Q: What does RPBE give for a complex of a missing aluminum atom and a carbon interstitial defect in Al3Zr4 (P6/mmm) (in a hole beside the vacant site) (remark: not checked against measurements)?
A: The formation energy relative to that of off-center C on Al's site is -0.22 eV, the relative formation energy of C (most stable site = 0) under extreme Zr-rich conditions, at which a native defect forms at no energy cost is 0.54 eV, the relative formation energy of C (most stable site = 0) under extreme Al-rich conditions, at which a native defect forms at no energy cost is 2.12 eV and the relative formation energy of C (most stable site = 0) at chemical potentials midway between the two limits is 1.33 eV.